Computed values

crystal; space group; case; method; result
Pb3Si5C4; P3m1; -; SevenNet-l3i5 (machine-learned potential); volume 18.2 Å³/atom
Sn3Si5; P-43m, #215; +1.2% uniaxial strain along [111]; DFT (PBEsol); volume 25.2 Å³/atom
Ru3Ir; Pmm2; -0.75% biaxial strain in the (010) plane; LAK; calculated band gap 0.00 eV
half-Heusler HfPtGe; -; -; rSCAN; volume 19.2 Å³/atom